r²SCAN+D3(BJ)-ATM predicts that Bi substituting for Cd in Rb2MgCdF6 in P4/mmm (1 in 4) has a substitution energy E_sub of 3.68 eV.
r²SCAN gives the Hg(Au) defect in Au3Ag3Al2 in #189 (1 in 9) a substitution energy E_sub of 1.07 eV.
HSE06 gives the Ni(Ir) defect in YIrAl4Si2 in #123 (1 in 4) (remark: doubtful: it includes the strain energy of another functional's geometry) a substitution energy E_sub of 1.55 eV.
HSE06 predicts that the Mn(Cr) defect (next to 8 Au and 4 Cr) in Cr3Au5 in #65 (1 in 12) (remark: not the ground state; doubtful: it includes the strain energy of another functional's geometry) has a substitution energy E_sub of -0.66 eV.
r²SCAN gives the Hf(Sb) defect in enargite-type Cu3SbS4 (1 in 4) a substitution energy E_sub of -3.99 eV.
HSE06 gives the Pb(Sr) defect (10-fold site) in SRO in #20 (1 in 8) (remark: doubtful: the cells may differ in a second way, such as a distortion that only some of them made, so their differences needn't come from the stated change) a substitution energy E_sub of 4.43 eV.
PET-OMat-S (machine-learned potential) gives the Pb(Ga) defect (site 3 of 4) in Ga4AlN2P3 in #160 (1 in 12) a substitution energy E_sub of 0.90 eV.
HSE06 gives the Bi(Sb) defect in In4GaP3Sb2 in #22 (1 in 6) (remark: doubtful: it includes the strain energy of another functional's geometry) a substitution energy E_sub of 0.50 eV.
r²SCAN gives the Re(Cr) defect in C11b Cr2Al (1 in 18) a substitution energy E_sub of -0.56 eV.
r²SCAN+D3(BJ)-ATM gives the Ta(V) defect (site 2 of 2) in YInV2O8 in #119 (1 in 6) a substitution energy E_sub of -0.59 eV.
PBEsol predicts that the Sb(S) defect (site 3 of 7) in Cd4HgZn2S7 in #8 (1 in 21) has a substitution energy E_sub of 2.69 eV.
SevenNet-l3i5 (machine-learned potential) gives the S(O) defect in La5Sn3O in #69 (1 in 4) a substitution energy E_sub of 2.86 eV.
r²SCAN predicts that the Mn(Ti) defect (next to 1 C and 5 O) in Ti4CO5 in #2 (1 in 12) has a substitution energy E_sub of 2.69 eV.
PET-OMat-S (machine-learned potential) gives the Zn(Mg) defect in MgHfN2 in #141 (1 in 8) a substitution energy E_sub of 2.23 eV.
r²SCAN gives the Pt(Pd) defect (5-fold site) in MgPd4Sn2 in #166 (1 in 16) a substitution energy E_sub of 0.02 eV.
WC gives Ru substituting for Fe in SrFe2In3 in Cmcm (1 in 8) (remark: not the ground state; doubtful: it includes the strain energy of another functional's geometry) a substitution energy E_sub of -0.48 eV.
LDA gives the C(B) defect (site 2 of 2) in boron disulfide in #14 (1 in 8) a substitution energy E_sub of 3.24 eV.
PBEsol gives the N(O) defect (site 1 of 3) in calcium selenate in #64 (1 in 16) a substitution energy E_sub of 4.82 eV.
OFR2 gives the P(C) defect in Nb4ZnAlC2 in #187 (1 in 8) (remark: doubtful: it includes the strain energy of another functional's geometry) a substitution energy E_sub of 1.58 eV.
MACE-MPA-0+D3(BJ) (machine-learned potential) gives the Ge(Al) defect in double perovskite strontium aluminum niobate (1 in 4) a substitution energy E_sub of 4.22 eV.
PBEsol predicts that O substituting for Cl (site 1 of 2) in KNa2YCl6 in R3 (1 in 18) has a substitution energy E_sub of 2.34 eV.
LDA gives the Te(Cu) defect in stannite-type copper cadmium tin sulfide (1 in 8) (remark: doubtful: it includes the strain energy of another functional's geometry) a substitution energy E_sub of 2.48 eV.
MACE-MPA-0+D3(BJ) (machine-learned potential) predicts that Ge substituting for Al (next to 2 P and 2 Sb) in Al3P2Sb in I-4m2 (1 in 15) has a substitution energy E_sub of 1.03 eV.
r²SCAN+SOC gives the Al(Zn) defect (next to 1 Ge and 4 Zn) in Sr2Zn5Ge3 in #35 (1 in 15) (remark: doubtful) a substitution energy E_sub of -0.01 eV.